Simulation summary

Crystal  Symmetry  System  Method  Remark  Result
niobium cobalt phosphide Nb$_{2}$Co$_{12}$P$_{7}$  #174  -  r2SCAN  -  energy of formation -0.59 eV/atom
GaGe$_{2}$Si$_{15}$Te$_{2}$  #36  -  HSE06  -  theoretical least direct gap 1.50 eV
lanthanum scandium zirconium sulfide La$_{2}$ScZr$_{4}$S$_{10}$  #8  -  r2SCAN  -  energy of formation -2.08 eV/atom
BaSnGe$_{3}$O$_{9}$  #188  -  HSE06  -  theoretical band gap 4.83 eV
barium praseodymium nickel oxide BaPr$_{2}$NiO$_{5}$  #127  -  r2SCAN  -  bulk modulus 139 GPa
indium titanium nitride InTi$_{4}$N$_{5}$  #166  neutral vacant In site (VIn), In-rich conditions  r2SCAN  -  defect formation energy 1.23 eV
Ba-La-Nd-Au compound BaLaNd$_{2}$Au$_{3}$  #63  -  r2SCAN  4f moments left out  net moment 0.00 μB/atom
RhVO4  P-421m  -  r2SCAN  -  volume 10.1 Å³/atom
Ag2ZnSiTe4  I-4  interstitial H  r2SCAN, against HSE06's band edges  -  defect's donor level, below the conduction-band bottom 0.88 eV; defect's acceptor level, above the valence-band top 0.64 eV; defect's deepest level, from the nearer band edge 0.64 eV; formation energy of interstitial H⁺ at the valence-band top 1.12 eV
Ni$_{8}$Zn$_{3}$GeSi$_{12}$  #1  -  r2SCAN  -  bulk modulus 160 GPa
niobium gallium silicide NbGaSi  #63  -  r2SCAN  -  net moment 0.00 μB/atom
Bi$_{3}$CrGeVO$_{12}$  #11  -  r2SCAN  -  energy of formation -1.78 eV/atom